DFT results

[r²SCAN+rVV10] non-crystalline SiO2 bearing 4.1 surface OH groups per nm², reaction O-SiMe2Cl* + H2O → O-SiMe2(OH)* + HCl (co-reactant's ligand exchange; following O-H* + SiMe2Cl2 → O-SiMe2Cl* + HCl; the grafted Si is bonded to one O of the surface), cell area 1.45 nm² (remark: one patch of a glass that a learned potential made; charges from the smooth valence density): Bader charge of the reacting Si atom at the transition state = 2.92 e, Bader charge of the reacting Cl atom at the transition state = -0.75 e